Calculated properties

## ZrTi2CuN in P4/mmm
vdW-DF3-opt2 results
electronic DOS in a window of about ±0.4 eV centered on the Fermi energy: 0.785 states/eV per atom